First-principles data

r2SCAN gives polar orthorhombic (Pca21) HfO2 with Er on 12.5% of the cation sites and compensating vacancies on 3.12% of the O sites (stress-free, one quasi-random Hf28Er4O62 cell, single domain, axis 1 the long one and 3 along the polarization as counted from fluorite) (remark: not checked against measurements) an e33 piezoelectric coefficient of -0.66 C m⁻², an e31 piezoelectric coefficient of -0.57 C m⁻², an e32 piezoelectric coefficient of -1.04 C m⁻², an e15 piezoelectric coefficient of 0.09 C m⁻² and an e24 piezoelectric coefficient of 0.63 C m⁻².
PBEsol predicts that Lu- and Ta-codoped o-ZrO2 (Pca2₁), Lu at 3.12% and Ta at 3.12% of the cation sublattice (zero stress, single Zr30LuTaO64 SQS, single domain, axis 1 ∥ long axis, axis 3 ∥ P (fluorite reference)) (remark: not checked against measurements) has an e33 piezoelectric coefficient of -1.54 C m⁻², an e31 piezoelectric coefficient of -1.64 C m⁻², an e32 piezoelectric coefficient of -1.77 C m⁻², an e15 piezoelectric coefficient of -0.26 C m⁻² and an e24 piezoelectric coefficient of 0.78 C m⁻².
HSE06 gives wurtzite AlN with Y on 41.7% of the cation sites (stress-free, one quasi-random Al28Y20N48 cell, single domain) (remark: not checked against measurements) an e33 piezoelectric coefficient of 2.35 C m⁻², an e31 piezoelectric coefficient of -0.77 C m⁻², an e15 piezoelectric coefficient of -0.37 C m⁻² and an e31,f of -2.26 C m⁻².
PBEsol gives Zn-Zr co-doped wurtzite GaN with 4.17% Zn and 4.17% Zr on the cation sites (no applied stress, one SQS realization with cell contents Ga44Zn2Zr2N48, uniformly poled (one domain)) (remark: not checked against measurements) an e33 piezoelectric coefficient of 0.87 C m⁻², an e31 piezoelectric coefficient of -0.44 C m⁻², an e15 piezoelectric coefficient of -0.29 C m⁻² and an e31,f of -0.69 C m⁻².
r2SCAN gives polar orthorhombic Hf0.5Zr0.5O2 (space group Pca2₁) ((011) layer strained biaxially by -1%, random alloy modelled by a single Hf16Zr16O64 SQS, no domain walls, long axis as 1 and polarization direction as 3, fluorite taken as the nonpolar reference) (remark: not checked against measurements) an e33 piezoelectric coefficient of -1.33 C m⁻², an e31 piezoelectric coefficient of -1.44 C m⁻², an e32 piezoelectric coefficient of -1.52 C m⁻², an e15 piezoelectric coefficient of -0.17 C m⁻² and an e24 piezoelectric coefficient of 0.75 C m⁻².
r2SCAN+rVV10 gives wurtzite-type ZnO containing 2.08 at.% substitutional sulfur on an anion basis (fully relaxed Zn48O47S supercell, single-domain) (remark: not checked against measurements) an e33 piezoelectric coefficient of 1.31 C m⁻², an e31 piezoelectric coefficient of -0.66 C m⁻², an e15 piezoelectric coefficient of -0.52 C m⁻² and an e31,f of -1.34 C m⁻².
LDA predicts that Y- and V-codoped o-ZrO2 (Pca2₁), Y at 3.12% and V at 3.12% of the cation sublattice (zero stress, single Zr30YVO64 SQS, single domain, axis 1 ∥ long axis, axis 3 ∥ P (fluorite reference)) (remark: not checked against measurements) has an e33 piezoelectric coefficient of -1.95 C m⁻², an e31 piezoelectric coefficient of -1.84 C m⁻², an e32 piezoelectric coefficient of -2.04 C m⁻², an e15 piezoelectric coefficient of -0.23 C m⁻² and an e24 piezoelectric coefficient of 0.76 C m⁻².
HSE06 predicts that Al-doped polar orthorhombic ZrO2 (Pca2₁) with Al on 6.25% of cation sites and charge-compensating vacancies on 1.56% of O sites (zero stress, single Zr30Al2O63 SQS, single domain, axis 1 ∥ long axis, axis 3 ∥ P (fluorite reference)) (remark: not checked against measurements; functionals disagree widely) has an e33 piezoelectric coefficient of -0.94 C m⁻².
LDA gives columnar-ordered Sc-substituted wurtzite AlN (Sc on 41.7% of cation sites, filled columns parallel to the c axis) (fully relaxed Al28Sc20N48 supercell, single-domain) an e33 piezoelectric coefficient of 3.47 C m⁻², an e31 piezoelectric coefficient of -0.90 C m⁻², an e15 piezoelectric coefficient of -0.22 C m⁻² and an e31,f of -4.22 C m⁻².
LDA predicts that wurtzite GaN with Zn on 16.7% of the cation sites and Hf on 16.7% of the cation sites (stress-free, one quasi-random Ga32Zn8Hf8N48 cell, single domain) (remark: not checked against measurements) has an e33 piezoelectric coefficient of 1.73 C m⁻², an e31 piezoelectric coefficient of -0.54 C m⁻², an e15 piezoelectric coefficient of -0.29 C m⁻² and an e31,f of -1.31 C m⁻².
PBEsol gives polar orthorhombic (Pca21) Hf0.5Zr0.5O2 with Ti on 25% of the cation sites (stress-free, one quasi-random Hf12Zr12Ti8O64 cell, single domain, axis 1 the long one and 3 along the polarization as counted from fluorite) (remark: not checked against measurements) an e33 piezoelectric coefficient of -2.16 C m⁻², an e31 piezoelectric coefficient of -4.10 C m⁻², an e32 piezoelectric coefficient of -2.75 C m⁻², an e15 piezoelectric coefficient of -0.92 C m⁻² and an e24 piezoelectric coefficient of 0.88 C m⁻².
HSE06 predicts that polar orthorhombic (Pca21) HfO2 with N on 3.12% of the anion sites and compensating vacancies on 1.56% of the O sites (fully relaxed Hf32O61N2 supercell, single-domain, x_1 along the long axis and x_3 along P, with P referenced to fluorite) (remark: not checked against measurements) has an e33 piezoelectric coefficient of -0.99 C m⁻², an e31 piezoelectric coefficient of -1.57 C m⁻², an e32 piezoelectric coefficient of -1.23 C m⁻², an e15 piezoelectric coefficient of -0.23 C m⁻² and an e24 piezoelectric coefficient of 0.53 C m⁻².